{"compound": "Pbcn Hf0.5Zr0.5O2 (101) slab in vacuum (5 cation layers)", "system": "Miller indices referred to a 4.9 × 5.7 × 5.2 Å cell, alternating Hf and Zr planes, clean surface", "method": "r²SCAN+rVV10", "remark": "not checked against measurements; it may have no barrier to the lower form; only metastable", "mean cation–O bond length for 2-coordinate O on the higher-vacuum-level side [angstrom]": 2.02, "average partial charge (Bader) of O with cation coordination number 2 at the higher-vacuum-level termination [e]": -1.26, "mean cation–O bond length for 3-coordinate O on the higher-vacuum-level side [angstrom]": 2.14, "average partial charge (Bader) of O with cation coordination number 3 at the higher-vacuum-level termination [e]": -1.32}
{"compound": "wurtzite Al0.67Sc0.33N alloyed with Y at 8.33% of the cation sites", "system": "(0001) film, εxx = εyy = +2%, single SQS cell (Al28Sc16Y4N48)", "method": "LDA", "remark": "the same calculation in r2SCAN+rVV10 missed its lab check", "electromechanical coupling factor kt² [%]": 41.6}
{"compound": "dissociation C3H4N2 ⇌ C3H3N2⁻ + H⁺ in water", "system": "ligand, in any protonation state: pyrazole", "method": "r²SCAN-D4/SMD//B3LYP-D4 with 12 explicit outer waters", "remark": "the method's mean absolute error on like measurements is 2.0 log units", "acid dissociation constant (pKa) at 25 °C": 11.1}
{"compound": "fluorinated monoclinic HfO2(-111) with a surface F density of 18.3 × 10¹⁴ cm⁻²", "system": "C atom (bonded to H and 2 C; one of 3 alike) of intact adsorbed pyridine, adsorption density 0.76 nm⁻²", "method": "r²SCAN ΔSCF on r²SCAN+rVV10 geometries", "remark": "not checked against measurements; the surface is metastable, as it has a lower form; a bond of the surface opens", "core-level C 1s binding-energy shift (relative to C bonded to H and 2 C in gaseous pyridine, 1.39 and 1.39 Å from its heavy neighbours) [eV]": 0.70, "initial-state part of the C 1s shift (relative to C bonded to H and 2 C in gaseous pyridine, 1.39 and 1.39 Å from its heavy neighbours) [eV]": 1.72, "final-state (screening) part of the C 1s shift (relative to C bonded to H and 2 C in gaseous pyridine, 1.39 and 1.39 Å from its heavy neighbours) [eV]": -1.02}
{"compound": "the aqueous cleavage of the Ge-Si bond of Ge(SiH3)(OH)2-SiH3 (a cluster model of SiGe) by F⁻", "system": "2 further explicit waters, etchant at 1 mol/L, associative path", "method": "LC-ωPBE-D3(BJ)/SMD//B3LYP-D4", "remark": "this method missed its lab check; ωB97M-V's barriers for Ge and SiGe are far above those from measured etch rates", "effective activation Gibbs energy at 25 °C (maximum rise above the lowest preceding minimum, reactants included) [kJ mol⁻¹]": 126.0, "common logarithm of the transition-state theory (TST) rate per bond per second in 1 molar etchant at 25 °C": -9.3}
{"compound": "Ge-alloyed anatase TiO2 with 5 Ge on the Ti sublattice per 8 formula units", "system": "single SQS, zero stress, space group P2", "method": "PBEsol", "remark": "not checked against measurements", "lowest Γ-point optical phonon frequency (24-atom cell, no LO-TO splitting) [cm-1]": 80, "highest zone-centre optical phonon frequency in the 24-atom cell without LO-TO splitting [cm-1]": 812}
{"compound": "an extra Rh atom in hydrogenated amorphous silicon carbide (SiC:H) with 42% H", "system": "mean over cells' lowest sites", "method": "PBEsol on r²SCAN geometries", "remark": "not checked against measurements; the glass is a bond-switching model; charge or spin leaves the guest in some cells", "donor level (0/+) above Ev [eV]": 0.89, "acceptor level (-/0) above Ev [eV]": 1.15}
{"compound": "free pair of neutral argon and barium atoms", "system": "lowest electronic state found, unrestricted calculation", "method": "scalar-relativistic r²SCAN", "⟨S²⟩ at 2 Å": 0.00, "⟨S²⟩ at 2.2 Å": 0.00, "⟨S²⟩ at 2.4 Å": 0.00, "⟨S²⟩ at 2.6 Å": 0.00, "⟨S²⟩ at 2.8 Å": 0.00, "⟨S²⟩ at 3 Å": 0.00}
{"compound": "V_O near the Al2O3/GaN(0001) interface", "system": "0.8 Å into the amorphous Al2O3 from interface 1, the Ga face, (0001), of GaN against Al2O3, total charge 0, reaction: the O vacancy + H2 → 2 H on its cations", "method": "HISS", "remark": "one path at one site in one model; not checked against measurements", "initial-state energy on the reaction path, measured from the bare neutral site and isolated H2 [eV]": 0.77, "energy at the top of the minimum-energy path relative to the unreacted neutral site and isolated H2 [eV]": 2.11, "energy of the final state with respect to the neutral site plus free H2 [eV]": -0.26}
{"compound": "interfacial Cl in the Rh(111)/Ti-TiN(111) coincidence interface (Ti-terminated TiN)", "system": "on the most strongly compressed Rh site, 1.00 nm²/solute, 16:13 matched surface cells, rotated 13.9°, TiN strained by -0.4%/-0.4%", "method": "r2SCAN", "remark": "not checked against measurements; an idealized interface, with no sites tried inside the TiN", "solute binding energy relative to a substitutional site in bulk Rh, negative if bound [eV]": -0.51}
{"compound": "p(2×2)-O/Ir(111) (0.25 ML, fcc hollow)", "system": "N atom (bonded to 2 C and Si) of intact adsorbed SiMe3(NMe2), adsorption density 0.98 nm⁻²", "method": "RPBE ΔSCF on r²SCAN+rVV10 geometries", "remark": "its lab check passed, but had no case like this; at best metastable, as a reacted form is lower", "Fermi-referenced N 1s XPS binding energy calibrated to a single measured peak [eV]": 398.15}
{"compound": "gaseous CuC14H25N2O in the saturated vapor over solid Cu2(C14H25N2O)2 (C14H25N2O has SMILES COC(=NC1CCCCC1)[N-]C1CCCCC1)", "system": "molecular crystal, space group P21/c, Z = 2 in the primitive cell", "method": "rev-vdW-DF2", "remark": "this method missed its lab check on differences between like compounds; melting and decomposition are ignored; this method overstates metal-organics' vapor pressures, on average over tenfold; a very soft mode may overstate the entropy and pressure; this functional's sublimation energies depend on the pseudopotentials", "mole fraction at the temperature giving a vapor pressure of 1 Torr": 1.5e-16}